Simulation summary

Compound & Space group & Method & Remark & Energy of mixing from CsAgC2 and KAgC2 in the P4/mmm structure [meV/atom] \\
\hline
CsK$_{2}$Ag$_{3}$C$_{6}$ & No. 12 & PBEsol+SOC & doubtful: it includes the strain energy of another functional's geometry & 12.56 \\